[HSE06+D3(BJ)] a W vacancy near the interface of amorphous Al2O3 on monolayer WSe2, 3.2 Å into the monolayer WSe2 from interface 2, at a site bonded to 6 Se (remark: one site in one model; the carrier is trapped on other atoms nearby; this method missed its lab check): ε(0/-1) − E_VBM (monolayer WSe2) = 0.51 eV, thermodynamic (0/-1) charge-state transition level below the CB minimum of single-layer WSe2 = 1.24 eV, defect level (0/-1) above E_V of a-Al2O3 = 2.70 eV, trap depth below the conduction band of amorphous Al2O3, 0/-1 transition = 2.74 eV
[r2SCAN+rVV10] O vacancy with added NH near the interface of amorphous HfO2 on single-layer WSe2, 2.0 Å into the amorphous HfO2 from interface 1 (remark: one site in one model; one charge is only metastable; the passivant doesn't stay bonded at the defect; the same calculation in HSE06 missed its lab check): ε(0/-1) − E_VBM (monolayer WSe2) = 3.80 eV, ε(-1/-2) − E_VBM (monolayer WSe2) = -0.14 eV
[r2SCAN+rVV10] Se vacancy with added F near the interface of h-BN on monolayer WSe2, 1.6 Å into the monolayer WSe2 from interface 1 (remark: one site in one model; one charge is only metastable; includes a wider rearrangement of the stack; the same calculation in HSE06 missed its lab check): ε(-1/-2) − E_VBM (monolayer WSe2) = 1.77 eV